Calculated properties

Task: estimate the rVV10 result for triclinic Ge3H10Cl2N2O4 (No. 2) (remark: doubtful).
Answer: hole mass (harmonic mean over directions) 5.187 m_e

Q: What does DFT-PBEsol give for Mg4SSe3 (Amm2) (+2.4% biaxial strain in the (001) plane)?
A: The hole mass (harmonic mean over directions) is 0.561 m_e, the energy relative to the unstrained cell is 3.427 meV/atom and the mean in-plane stress, positive in tension is 0.883 GPa.

Q: What does DFT-PBEsol give for cubic La3Li3Bi4 (No. 220)?
A: The hole mass (harmonic mean over directions) is 0.426 m_e.

Q: What does r2SCAN+D3(BJ) give for monoclinic C6H3Br3 (No. 15)?
A: The hole mass (harmonic mean over directions) is 1.565 m_e.

Task: estimate the DFT-PBEsol result for monoclinic ZnWO4 (No. 13) (at 10 GPa) (remark: doubtful).
Answer: hole mass (harmonic mean over directions) 1.018 m_e

Q: What does DFT (LDA) give for CaInAlSe4 (I-4) (+1% biaxial strain in the (100) plane) (remark: doubtful)?
A: The hole mass (harmonic mean over directions) is 1.207 m_e.

Task: estimate the DFT-HSE06 result for orthorhombic Cu2ZrSe2Te (No. 44) (remark: doubtful).
Answer: hole mass (harmonic mean over directions) 0.699 m_e

Q: What does TPSS give for tetragonal LaLuAl2O6 (No. 123) (at 12 GPa)?
A: The hole mass (harmonic mean over directions) is 0.839 m_e.

Q: What does rVV10 give for C12H12As2S2 (P-1) (at 3 GPa)?
A: The hole mass (harmonic mean over directions) is 1.101 m_e.

Task: estimate the DFT (LDA) result for tetragonal K2Na2PoSe (No. 129).
Answer: hole mass (harmonic mean over directions) 0.515 m_e, shear modulus (Hill average) 11.47 GPa, Young's modulus (Hill average) 29.47 GPa, elastic constant C11 40.76 GPa and elastic constant C12 8.73 GPa

Task: estimate the OFR2 result for trigonal NaLiHfF6 (No. 149) (remark: doubtful).
Answer: hole mass (harmonic mean over directions) 2.414 m_e

Task: estimate the DFT-PBEsol result for rhombohedral KBiCl6 (No. 166) (remark: doubtful).
Answer: hole mass (harmonic mean over directions) 1.665 m_e